First-principles data

Q: What does HSE06 on r²SCAN geometries give for AlAs (F-43m) with S on 3.12% of the As sites (6.8×10²⁰ cm⁻³) (periodic array of neutral dopants, at the undoped r2SCAN lattice, no spin-orbit coupling) (remark: this method missed its lab check)?
A: The Fermi energy referenced to the VBM is 2.412 eV, the optical effective mass of electrons m*_opt is 0.399 m_0 and the ħω_p is 1.54 eV.

Task: estimate the TASK on r²SCAN geometries result for the F-43m BAs host with silicon incorporated at 1.56% of the boron lattice positions (5.7×10²⁰ cm⁻³) (periodically repeated neutral dopants, lattice constants fixed at the undoped r2SCAN values, no SOC) (remark: the same calculation in HSE06 missed its lab check).
Answer: Fermi energy referenced to the VBM 1.723 eV, optical effective mass of electrons m*_opt 0.316 m_0 and ħω_p 1.58 eV

Q: What does r²SCAN give for cubic SrTiO3 (Pm-3m) with W on 3.7% of the Ti sites (6.2×10²⁰ cm⁻³) (periodic array of neutral dopants, at the undoped r2SCAN lattice, no spin-orbit coupling) (remark: the same calculation in HSE06 missed its lab check)?
A: The Fermi energy referenced to the VBM is 2.501 eV, the optical effective mass of electrons m*_opt is 0.723 m_0 and the ħω_p is 1.54 eV.

Task: estimate the LAK on r²SCAN geometries result for InGaZnO4 (R3m) with Zr on 4% of the Zn sites (4.9×10²⁰ cm⁻³) (crystal with Ga and Zn in separate layers, periodic array of neutral dopants, at the undoped r2SCAN lattice, no spin-orbit coupling) (remark: the same calculation in HSE06 missed its lab check).
Answer: Fermi energy referenced to the VBM 3.080 eV, increase in the optical gap ΔEg,opt 1.112 eV, optical effective mass of electrons m*_opt 0.418 m_0 and ħω_p 1.80 eV